formula & space group & system & method & remark & result & observed \\
\hline
Pd₃Mg₂Sb & P3̄m1, No. 164 & +2.4% biaxial strain in the (0001) plane & DFT-PBEsol & - & density of states N(E) averaged over approximately E_F ± 0.2 eV 0.345 states/eV per atom; mean in-plane normal stress in the tension-positive convention 4.864 GPa & - \\
Sn2SiC & P3m1 & - & mBEEF & - & density of states N(E) averaged over approximately E_F ± 0.2 eV 0.105 states/eV per atom & - \\
PtSrP & P6̄m2, No. 187 & - & LAK & - & density of states N(E) averaged over approximately E_F ± 0.2 eV 0.396 states/eV per atom; mean carrier speed at the Fermi energy 6.975 10⁵ m/s & - \\
AgIrCaBaN & Imma, No. 74 & -0.5% biaxial strain in the (001) plane & DFT-PBEsol & - & density of states N(E) averaged over approximately E_F ± 0.2 eV 0.410 states/eV per atom; strain energy E_s 0.695 meV per atom; mean in-plane normal stress in the tension-positive convention -1.053 GPa & - \\
tetragonal NbSrO₃ & - & - & hybrid DFT (HSE06) & - & density of states N(E) averaged over approximately E_F ± 0.2 eV 0.231 states/eV per atom & - \\
TiV5W2 & I4/mmm & - & DFT-PBEsol & - & density of states N(E) averaged over approximately E_F ± 0.2 eV 1.475 states/eV per atom; VRH shear modulus G 56.86 GPa; Hill Young's modulus E_H 156.8 GPa; elastic modulus C11 318.5 GPa; elastic modulus C12 162.1 GPa; elastic modulus C13 163.0 GPa & - \\
Hg₃Sb₂I₂ & P1̄, No. 2 & - & HSE06+D3(BJ) & - & density of states N(E) averaged over approximately E_F ± 0.2 eV 0.076 states/eV per atom & - \\
Fe₂TaZr & P4/mmm, No. 123 & - & rMS-RPBEl & - & density of states N(E) averaged over approximately E_F ± 0.2 eV 0.627 states/eV per atom; mean carrier speed at the Fermi energy 4.042 10⁵ m/s; electron spin polarization in an energy window around E_F 59.75 %; highest spin moment of any atom 1.090 μ_B & - \\
Ga₂Zn₂MgBa & P3̄m1, No. 164 & - & optB88-vdW & - & density of states N(E) averaged over approximately E_F ± 0.2 eV 0.436 states/eV per atom & - \\
AuNiIrBa & R3m, No. 160 & on the lattice of BaIrNiCu & DFT (r2SCAN) & - & density of states N(E) averaged over approximately E_F ± 0.2 eV 0.577 states/eV per atom; mean carrier speed at the Fermi energy 3.399 10⁵ m/s; isotropically averaged Drude plasma energy 3.173 eV; bare in-plane plasma frequency ω_p,ab 3.593 eV; intraband plasma frequency ω_p (E ∥ c) 2.094 eV; ρ × λ (directional average) 23.11 10⁻¹⁶ Ω m² & - \\
In₃SbSe₂ & Immm, No. 71 & at 0.5 GPa & DFT-PBEsol & - & density of states N(E) averaged over approximately E_F ± 0.2 eV 0.298 states/eV per atom & - \\
D022 Al₃Nb & - & -0.5% uniaxial strain along [100] & MS-B86bl & - & density of states N(E) averaged over approximately E_F ± 0.2 eV 0.155 states/eV per atom; mean carrier speed at the Fermi energy 2.869 10⁵ m/s; strain energy E_s 0.288 meV per atom; uniaxial stress (tension positive) -1.070 GPa & - \\
Hf₃SSe₂Te₃ & P3m1, No. 156 & -4.5% biaxial strain in the (0001) plane & DFT (r2SCAN) & - & density of states N(E) averaged over approximately E_F ± 0.2 eV 0.223 states/eV per atom & - \\
ZnSn2 & C2/m & - & DFT-PBEsol & - & density of states N(E) averaged over approximately E_F ± 0.2 eV 0.474 states/eV per atom; mean carrier speed at the Fermi energy 11.39 10⁵ m/s; isotropically averaged Drude plasma energy 10.05 eV; ρ × λ (directional average) 6.988 10⁻¹⁶ Ω m² & - \\
Al₂ZnAuY & I4mm, No. 107 & on the lattice of YCuZnAl2 & DFT (LDA) & - & density of states N(E) averaged over approximately E_F ± 0.2 eV 0.369 states/eV per atom & - \\
CuCa₂N₂ & I4/mmm, No. 139 & - & rSCAN & - & density of states N(E) averaged over approximately E_F ± 0.2 eV 0.679 states/eV per atom & - \\
Cu₄Pd & I4/m, No. 87 & +2.25% uniaxial strain along [001] & vdW-DF-C09 & - & density of states N(E) averaged over approximately E_F ± 0.2 eV 0.312 states/eV per atom; strain energy E_s 1.335 meV per atom; uniaxial stress (tension positive) 1.672 GPa & - \\
AgZnSrBa & F4̄3m, No. 216 & - & DFT-PBEsol & - & density of states N(E) averaged over approximately E_F ± 0.2 eV 0.828 states/eV per atom; mean carrier speed at the Fermi energy 4.385 10⁵ m/s; VRH shear modulus G 15.59 GPa; Hill Young's modulus E_H 39.50 GPa; elastic modulus C11 44.68 GPa; elastic modulus C12 20.03 GPa & - \\
Nb2Ru & P-3m1 & - & optB88-vdW & - & density of states N(E) averaged over approximately E_F ± 0.2 eV 0.528 states/eV per atom & - \\
Co₂RbP₂ & I4/mmm, No. 139 & on the lattice of CsCo2P2 & DFT (r2SCAN) & - & density of states N(E) averaged over approximately E_F ± 0.2 eV 0.482 states/eV per atom & - \\
GaZr₃ & Pmmn, No. 59 & on the lattice of Ti3Ga & r2SCAN+SOC & - & density of states N(E) averaged over approximately E_F ± 0.2 eV 0.911 states/eV per atom & - \\
SnSiP₂ & I4̄2d, No. 122 & on the lattice of ZnSiP2 & HSE03 & - & density of states N(E) averaged over approximately E_F ± 0.2 eV 0.516 states/eV per atom & - \\
Ir₃V & P6₃/mmc, No. 194 & - & DFT (r2SCAN) & doubtful & density of states N(E) averaged over approximately E_F ± 0.2 eV 0.353 states/eV per atom & - \\
A15 IrV₃ & - & +3% uniaxial strain along [001], other dimensions held & hybrid DFT (HSE06) & - & density of states N(E) averaged over approximately E_F ± 0.2 eV 0.341 states/eV per atom; strain energy E_s 18.40 meV per atom; uniaxial stress (tension positive) 14.38 GPa & - \\
NiMoTi₂ & P4/mmm, No. 123 & - & SCAN+rVV10 & - & density of states N(E) averaged over approximately E_F ± 0.2 eV 0.890 states/eV per atom & - \\
PdF₃ & R3̄c, No. 167 & - & hybrid DFT (HSE06) & - & density of states N(E) averaged over approximately E_F ± 0.2 eV 0.352 states/eV per atom & - \\
Hf₃S₃Se₂Te & P3m1, No. 156 & - & r2SCAN+D3(BJ)-ATM & - & density of states N(E) averaged over approximately E_F ± 0.2 eV 0.155 states/eV per atom & - \\
SnInTi₆ & P6̄m2, No. 187 & on the lattice of Ti6InGe & WC & - & density of states N(E) averaged over approximately E_F ± 0.2 eV 0.859 states/eV per atom & - \\
InGa2AlN2As2 & Pm & at 4 GPa & PBEsol+D3(BJ) & - & density of states N(E) averaged over approximately E_F ± 0.2 eV 0.146 states/eV per atom & - \\
MoPt & Pmma & - & DFT (LDA) & - & density of states N(E) averaged over approximately E_F ± 0.2 eV 0.737 states/eV per atom; mean carrier speed at the Fermi energy 3.695 10⁵ m/s & - \\
ZrVPb & I4/mmm & - & AM05 & - & density of states N(E) averaged over approximately E_F ± 0.2 eV 0.699 states/eV per atom & - \\
FeP & I41md & - & PBEsol+SOC & - & density of states N(E) averaged over approximately E_F ± 0.2 eV 0.517 states/eV per atom; highest spin moment of any atom 1.124 μ_B; magnitude of the largest atomic orbital magnetic moment 0.007 μ_B & FeP (MnP type, Pnma): ordered moment 0.41 μB (for Fe, double helix) \\